Within r2SCAN+SOC, trigonal AuPd (P3m1) is found to have a computed band gap of 0.00 eV.

cubic AuBaSbSr (F-43m) was studied in DD-r2SCANH, where its computed band gap equals 1.02 eV.

tetragonal Cu<sub>2</sub>FePd<sub>3</sub> (P4/mmm) was studied in HSEsol, where its computed band gap equals 0.00 eV.

Within HSE, tetragonal Pb<sub>3</sub>SeSn<sub>2</sub>Te<sub>4</sub> (I4mm) (pressure: 3 GPa) is found to have a computed band gap of 0.23 eV.